DFT-r2SCAN run on NaCrO2 [C2/m] finished: minimum distance from Cr to its nearest neighbors = 2.016 angstrom, maximum distance from Cr to its first-shell neighbors = 2.017 angstrom
DFT (LDA) run on CrMnV2O8 [C2/m] finished: minimum distance from Cr to its nearest neighbors = 1.886 angstrom, maximum distance from Cr to its first-shell neighbors = 1.945 angstrom